Formula & Symmetry & Functional & Remark & Result \\
\hline
Al$_{2}$AsIn$_{2}$PSb$_{2}$ & #25 & PBEsol+D3(BJ)+SOC & - & frequency of the highest optical mode at Γ in the computed cell 388.0 1/cm; energy relative to the composition-weighted average of In$_{2}$Al$_{2}$PAs$_{3}$ and In$_{2}$Al$_{2}$PSb$_{3}$ in their Pmm2 forms 22.97 meV per atom \\
Br$_{3}$ClHgNa$_{2}$ & #38 & BEEF-vdW & - & frequency of the highest optical mode at Γ in the computed cell 233.3 1/cm; energy relative to the composition-weighted average of Na$_{2}$HgBr$_{4}$ and Na$_{2}$HgCl$_{4}$ in their Cmmm forms 5.537 meV per atom \\
magnesium cadmium mercury telluride MgCdHgTe$_{3}$ & #44 & r²SCAN & - & frequency of the highest optical mode at Γ in the computed cell 258.5 1/cm \\
GaGe$_{2}$InO$_{7}$ & #74 & r²SCAN & - & frequency of the highest optical mode at Γ in the computed cell 885.3 1/cm \\
Ga2BrCl & Amm2 & PET-MAD-S 1.6+D3(BJ) (machine-learned potential) & doubtful: it relaxed to a cell whose proportions differ from the given one's by over 8% & frequency of the highest optical mode at Γ in the computed cell 332.6 1/cm \\
Li$_{3}$As (lithium arsenide) & #194 & GGA-PBEsol & - & frequency of the highest optical mode at Γ in the computed cell 464.0 1/cm \\
Fe-Co-Pd compound Fe$_{2}$CoPd & #12 & PET-OMat-S (machine-learned potential) & - & frequency of the highest optical mode at Γ in the computed cell 286.8 1/cm \\
ordered CdSe$_{0.75}$S$_{0.25}$ & #38 & GAM & - & frequency of the highest optical mode at Γ in the computed cell 231.7 1/cm; energy relative to the composition-weighted average of CdS and CdSe in their P42/mnm forms 7.057 meV per atom \\
La-Au compound La$_{2}$Au & #71 & MACE-MPA-0 (machine-learned potential) & - & frequency of the highest optical mode at Γ in the computed cell 80.31 1/cm \\
CdInKMgS$_{2}$Se$_{2}$ & #5 & r²SCAN & - & frequency of the highest optical mode at Γ in the computed cell 323.6 1/cm; energy relative to the composition-weighted average of KCd$_{2}$InSe$_{2}$S$_{2}$ and KMg$_{2}$InSe$_{2}$S$_{2}$ in their Fmm2 forms 0.527 meV per atom \\
calcium rhodium tin germanide CaRh$_{3}$SnGe & #187 & GGA-PBEsol & - & frequency of the highest optical mode at Γ in the computed cell 310.6 1/cm \\
C$_{3}$Si$_{2}$Zr & #44 & HSE & - & frequency of the highest optical mode at Γ in the computed cell 812.0 1/cm \\